crystal & symmetry & system & method & remark & net spin magnetic moment per cell [μ_B] & maximum local spin moment [μ_B] \\
\hline
trigonal In3GaSe3S & P3m1, trigonal & Sb at the Se position (site 2 of 3), site fraction 1/12 & PBE+D3(BJ) & doubtful & 0.333 & 0.086 \\